Simulation summary

Calculations on the (100) surface of PdAuAgIn in I-4m2 (6.2 Å film) with optPBE-vdW (remark: doubtful: it includes the strain energy of another functional's geometry) yield a surface energy per unit area of 0.94 J m-2.